Computed values

According to r2SCAN, the (11-1) surface of Ag2NiCr2S6 in C2/m (ending in S over AgCr, from the bulk band edges) has an ionization potential (IP) of 6.26 eV. At the r2SCAN level, the Cl-vacancy pair (Cl_{O}–V_{O}) in α-Al₂O₃ in R-3c shows a lowest energy found relative to the nearest-neighbour configuration for defects 3.79 Å apart in charge state +3 of 0.98 eV, a lowest energy found relative to the nearest-neighbour configuration for defects 3.96 Å apart in charge state +3 of 0.27 eV and a lowest energy found relative to the nearest-neighbour configuration for defects 4.34 Å apart in charge state +3 of 0.38 eV. At the HSE06 level, O on As's site next to Si on Al's site in zinc-blende AlAs in F-43m shows a total magnetic moment in charge state +2 of 0 μ_B, a total magnetic moment in charge state +1 of 1 μ_B and a total magnetic moment in charge state 0 of 0 μ_B. According to r2SCAN, an electron trapped by its own lattice distortion in orthorhombic CaGeO₃ perovskite (remark: no self-trapped carrier was found) has an E_ST of 0.00 eV. According to r2SCAN, the (100) face of Heusler GaVCo₂ (terminated by a half layer of Co, with VGa beneath) has a direction-averaged surface stress (tensile positive) of 2.5 N/m. According to r2SCAN, the (001) face of tetragonal Mn₂BaP₂ in I4/mmm (terminated by a half layer of Ba, with P beneath) (remark: The ionisation energy lies outside the usual range, so it may be wrong) has an outward shift δz of outer Ba atoms with respect to mid-slab of -0.47 Å. At the r2SCAN+rVV10 level, the (10-12) surface of BaCuAs in P63/mmc (ending in CuAs over 2 Ba) shows an outward shift δz of outer Cu atoms with respect to mid-slab of -0.35 Å and an outward shift δz of outer As atoms with respect to mid-slab of -0.17 Å. According to r2SCAN with HSE06 band edges, a La dopant on a Sr site in tetragonal ZrSrO₃ (under the most favorable growth conditions for the defect) (remark: further charges may be stable; The perfect crystal gains by a distortion that a defect or a carrier set off in another calculation, so it is probably unstable at 0 K, and these numbers are for the undistorted form) has an E_form at the VBM (q = +1) of -4.42 eV. At the HSE06 level, the Si-Ti pair (Si_{Al}–Ti_{Al}) in wurtzite AlN in P6₃mc shows a double donor level (2+/+) above E_v of 2.89 eV, a double donor level (2+/+) below E_c of 2.71 eV, a donor level (+/0) above E_v of 4.37 eV, a donor level (+/0) below E_c of 1.23 eV, an acceptor level (0/−) above E_v of 5.51 eV and an acceptor level (0/−) below E_c of 0.09 eV. According to r2SCAN, the (010) face of naldrettite (Pd₂Sb) (Sb-terminated, with Pd and Pd beneath) has an outward shift δz of outer Sb atoms with respect to mid-slab of -0.15 Å. According to r2SCAN, the (100) surface of YSc2InO in P4/mmm (ending in YScO over ScIn) has a work function φ of 3.09 eV. At the r2SCAN with HSE06 band edges level, a N antisite on the In site in monoclinic Al₃InN₄ in Cm (at the chemical potentials of the host's decomposition phases) shows an E_form at the VBM (q = +1) of 4.34 eV, an E_form at the VBM (q = 0) of 5.99 eV, an E_form at the VBM (q = -1) of 8.26 eV and an E_form at the VBM (q = -2) of 12.14 eV.